Calculated properties

LAK on r2SCAN geometries run on underdense amorphous InGaZnO4 of density 4.75 g/cm³, O atom (neighbours Ga at 1.83 Å (which has 3 O), Zn at 1.99 Å (3 O), In at 2.13 Å (5 O); 2.75 Å from the defect) at an O vacancy holding one H (charge -1; as H on metal; the missing O was bonded to 1 In, 2 Ga and 1 Zn; nearest metals Ga at 1.9 Å, Ga at 2.2 Å, In at 2.3 Å, Ga at 2.9 Å and Zn at 3.0 Å) (remark: such values missed their lab check; a learned potential made the glass; metals trap two of the electrons, and in HSE06 such forms are almost never as stable as charge +1) finished: quadrupole coupling C_Q of ¹⁷O = 4.21 MHz, field-gradient asymmetry η = 0.18
LAK on r2SCAN geometries run on amorphous InGaZnO_x (In/Ga/Zn molar ratio 4/2/3), O atom (bonded to 1 In, 1 Ga and 2 Zn; 3.56 Å from the defect) at an O vacancy holding one H (charge +1; as H on metal; the missing O was bonded to 2 In and 2 Ga; nearest metals Ga at 1.8 Å, Ga at 2.1 Å, In at 2.5 Å, In at 2.5 Å and Zn at 3.2 Å) (remark: such values missed their lab check; a learned potential made the glass) finished: quadrupole coupling C_Q of ¹⁷O = -2.26 MHz
r2SCAN run on amorphous InGaZnO_x (In/Ga/Zn molar ratio 1/1/4), O atom (bonded to 2 Ga and 1 Zn at 1.86 to 2.06 Å), quenched structure 3, no defects (remark: such values missed their lab check; a learned potential made the glass) finished: quadrupole coupling C_Q of ¹⁷O = 4.14 MHz, field-gradient asymmetry η = 0.60
HSE06 on r2SCAN geometries run on amorphous InGaZnO_x (In/Ga/Zn molar ratio 2/2/1), O atom (bonded to 1 In, 1 Ga and 1 Zn; 2.65 Å from the defect) at interstitial H (charge -1; as H on metal; nearest metals In at 1.9 Å, In at 2.0 Å, In at 2.2 Å, Zn at 2.9 Å and Ga at 3.2 Å) (remark: such values missed their lab check; a learned potential made the glass; usually not the lowest form at this charge) finished: quadrupole coupling C_Q of ¹⁷O = 6.11 MHz
r2SCAN run on amorphous InGaZnO_x (In/Ga/Zn molar ratio 2/1/2), O atom (bonded to 2 In and 1 Zn; 3.34 Å from the defect) at interstitial H (charge +1; as a hydroxyl; nearest metals In at 2.6 Å, Zn at 2.7 Å, In at 2.7 Å, In at 2.7 Å and In at 2.8 Å) (remark: such values missed their lab check; a learned potential made the glass) finished: quadrupole coupling C_Q of ¹⁷O = 4.27 MHz, field-gradient asymmetry η = 0.59
r2SCAN run on amorphous GaZnO_x (Ga/Zn = 1/5), O atom (bonded to 4 Zn; 3.12 Å from the defect) at interstitial H (charge +1; as a hydroxyl; nearest metals Zn at 2.4 Å, Zn at 2.5 Å, Zn at 2.5 Å, Zn at 2.6 Å and Zn at 2.6 Å) (remark: such values missed their lab check; a learned potential made the glass) finished: quadrupole coupling C_Q of ¹⁷O = -0.31 MHz, field-gradient asymmetry η = 0.78
LAK on r2SCAN geometries run on amorphous In-Ga-Zn oxide (In:Ga:Zn = 3:1:2), O atom (bonded to 2 In and 1 Ga at 1.84 to 2.18 Å), defect-free, quenched sample 2 (remark: such values missed their lab check; a learned potential made the glass) finished: quadrupole coupling C_Q of ¹⁷O = 4.16 MHz
LAK on r2SCAN geometries run on amorphous InGaZnO_x (In/Ga/Zn molar ratio 3/1/1), O atom (bonded to 1 In and 2 Ga at 1.80 to 2.12 Å), quenched structure 1, no defects (remark: such values missed their lab check; a learned potential made the glass) finished: quadrupole coupling C_Q of ¹⁷O = 5.26 MHz
r2SCAN with semicore states run on amorphous InGaZnO_x (In/Ga/Zn molar ratio 1/3/6), O atom (bonded to 2 Ga and 2 Zn at 1.88 to 2.05 Å), quenched structure 4, no defects (remark: such values missed their lab check; a learned potential made the glass) finished: quadrupole coupling C_Q of ¹⁷O = 2.54 MHz
r2SCAN with semicore states run on amorphous InZnO_x (In/Zn = 1/5), O atom (bonded to 1 In and 3 Zn at 1.94 to 2.21 Å), quenched structure 1, no defects (remark: such values missed their lab check; a learned potential made the glass) finished: quadrupole coupling C_Q of ¹⁷O = -2.29 MHz
HSE06 on r2SCAN geometries run on amorphous InGaZnO_x (In/Ga/Zn molar ratio 10/1/1), O atom (of a hydroxyl; neighbours In at 2.12 Å (which has 6 O), In at 2.27 Å (5 O), In at 2.31 Å (6 O); H at 1.002 Å; 1.0 Å from the defect) at interstitial H (charge +1; as a hydroxyl; nearest metals In at 2.7 Å, In at 2.7 Å, In at 2.8 Å, In at 2.8 Å and In at 2.9 Å) (remark: such values missed their lab check; a learned potential made the glass) finished: quadrupole coupling C_Q of ¹⁷O = -4.00 MHz, field-gradient asymmetry η = 0.34
HSE06 on r2SCAN geometries run on amorphous InGaZnO_x (In/Ga/Zn molar ratio 2/3/1), O atom (bonded to 1 In, 1 Ga and 1 Zn at 1.80 to 2.13 Å), quenched structure 2, no defects (remark: such values missed their lab check; a learned potential made the glass) finished: quadrupole coupling C_Q of ¹⁷O = 6.25 MHz
HSE06 on r2SCAN geometries run on amorphous InZnO_x (In/Zn = 5/1), O atom (bonded to 4 In; 3.05 Å from the defect) at an O vacancy holding two H (charge +2; as one H on metal and a hydroxyl; the missing O was bonded to 4 In and 1 Zn; nearest metals Zn at 2.0 Å, In at 2.3 Å, In at 2.6 Å, In at 2.7 Å and In at 2.8 Å) (remark: such values missed their lab check; a learned potential made the glass) finished: quadrupole coupling C_Q of ¹⁷O = -1.42 MHz
HSE06 on r2SCAN geometries run on amorphous In-Ga oxide (In:Ga = 3:1), O atom (bonded to 3 In; 3.08 Å from the defect) at an O vacancy (charge +2; the missing O was bonded to 1 In and 2 Ga; nearest metals Ga at 2.0 Å, Ga at 2.1 Å, In at 2.2 Å, Ga at 3.2 Å and In at 3.2 Å) (remark: such values missed their lab check; a learned potential made the glass) finished: quadrupole coupling C_Q of ¹⁷O = 4.11 MHz
r2SCAN run on amorphous InGaZnO_x (In/Ga/Zn molar ratio 2/1/3), O atom (bonded to 2 In and 1 Ga at 1.82 to 2.17 Å), quenched structure 2, no defects (remark: such values missed their lab check; a learned potential made the glass) finished: quadrupole coupling C_Q of ¹⁷O = 4.69 MHz, field-gradient asymmetry η = 0.71
LAK on r2SCAN geometries run on amorphous InGaZnO_x (In/Ga/Zn molar ratio 4/1/1), O atom (bonded to 2 In and 2 Ga; 2.59 Å from the defect) at an O vacancy holding one H (charge +1; as H on metal; the missing O was bonded to 3 In and 1 Ga; nearest metals In at 2.2 Å, In at 2.3 Å, Zn at 2.8 Å, In at 2.8 Å and Ga at 3.3 Å) (remark: such values missed their lab check; a learned potential made the glass) finished: quadrupole coupling C_Q of ¹⁷O = -2.37 MHz